Computed values

compound	case	theory	remark	result
W diffusion along the coincident-site Cu(111)/Si3N4(0001) heterointerface (β-Si3N4)	domain-matched at 9:1 surface unit cells, 0° twist, Si3N4 carrying strains of -0.3% and -0.3%	RPBE	the same calculation in r2SCAN missed its lab check; an idealized interface	E(substitutional W) − E(most stable W state there) 0.00 eV; relative energy of the substitutional W–vacancy pair on Cu sites, referenced to the most stable W state there 0.48 eV; energy of interstitial or interstitialcy W above the most favourable W configuration there 0.24 eV
interphase-boundary diffusion of W along coincidence-matched Rh(111)/Ta-terminated WC-prototype TaN(0001)	domain-matched at 16:13 surface unit cells, 13.9° twist, TaN carrying strains of 1.5% and 1.5%	RPBE	the same calculation in r2SCAN missed its lab check; an idealized interface	E(substitutional W) − E(most stable W state there) 0.00 eV
W diffusion along the coincidence interface of Ru(0001) with Si-terminated 3C-SiC(111)	matched at 4:3 surface cells, rotated by 30°, SiC strained by 1.4% and 1.4%	r²SCAN	this method missed its lab check; an idealized interface	E(substitutional W) − E(most stable W state there) 0.00 eV; relative energy of the substitutional W–vacancy pair on Ru sites, referenced to the most stable W state there 2.03 eV
W diffusion along the Σ3 (112)[1-10] symmetric tilt grain boundary in fcc Ir	-	RPBE	the same calculation in r2SCAN missed its lab check	E(substitutional W) − E(most stable W state there) 0.00 eV; relative energy of the substitutional W–vacancy pair on Ir sites, referenced to the most stable W state there 1.38 eV